First-principles data

When the (11-20) face of HfZrNb<sub>2</sub>N<sub>4</sub> (hafnium zirconium niobium nitride) (No. 156) (film 7.6 angstroms in thickness) is calculated with r²SCAN+D3(BJ)-ATM, the work function is 3.90 eV. We ran r²SCAN+SOC on the (100) face of AuCu<sub>2</sub>In<sub>4</sub> intermetallic (No. 12) (film 3.6 angstroms in thickness) and found that its work function is 4.02 eV. When the (001) surface of Ba3CaMg (Cmcm) (12.5 Å film) is calculated with HSE06 hybrid DFT, the work function is 2.45 eV. We ran SOGGA on the (100) face of Nb<sub>4</sub>Pt intermetallic (No. 12) (film 13.2 angstroms in thickness) and found that its work function is 3.62 eV. When the LaCo<sub>2</sub>AsN(100) surface (No. 63) (film 7.5 angstroms in thickness) is calculated with HSE06 hybrid DFT (remark: doubtful), the work function is 3.58 eV. We ran mBEEF on a sheet of TaWS3Te (Cm) (1 layer) (remark: doubtful) and found that its work function is 5.95 eV. When the nickel subsulfide(0001) surface (No. 155) (film 7.0 angstroms in thickness) is calculated with DFT-LDA, the work function is 5.61 eV. We ran r²SCAN+rVV10 on the uranium trisilicide(111) surface (No. 221) (film 11.5 angstroms in thickness) and found that its work function is 3.85 eV. We ran HSE06 hybrid DFT on the (110) face of HfPd<sub>2</sub>Au intermetallic (No. 123) (film 7.3 angstroms in thickness) (remark: doubtful) and found that its work function is 4.54 eV. When the (010) surface of Au4InSn2 (Pbam) (5.2 Å film) is calculated with DFT (PBEsol), the work function is 4.28 eV. We ran DFT (PBEsol) on the UPS(100) surface (No. 129) (film 9.3 angstroms in thickness) and found that its work function is 3.59 eV. When the (110) face of ScBiSe (scandium bismuth selenide) (No. 129) (film 5.4 angstroms in thickness) is calculated with r²SCAN+SOC, the work function is 3.42 eV. When the (11-20) surface of HfTa3C2As2 (P3m1) (6.6 Å film) is calculated with HISS, the work function is 4.24 eV. We ran HSE06 hybrid DFT on the (110) face of NiAu<sub>4</sub>Cu<sub>5</sub> intermetallic (No. 123) (film 8.2 angstroms in thickness) and found that its work function is 4.76 eV. We ran r2SCAN meta-GGA on the (100) face of AgIn<sub>4</sub> intermetallic (No. 87) (film 6.9 angstroms in thickness) and found that its work function is 4.22 eV. When the (0001) face of Rh<sub>2</sub>Pt intermetallic (No. 164) (film 6.6 angstroms in thickness) is calculated with optB86b-vdW, the work function is 5.36 eV.